Calculations on initially clean Ir(100) after adsorption of 3.4 H atoms per nm² (1.18 nm² surface cell) with r²SCAN+rVV10 (remark: from a provisional projection) yield a baseline mean ICOHP per surviving Ir–Ir back bond, prior to modification, surface Ir that goes on to bond 2 added H of -1.62 eV and an avg. ICOHP (Ir–Ir back bonds, intact), after modification, surface Ir bound to 2 added H of -1.44 eV.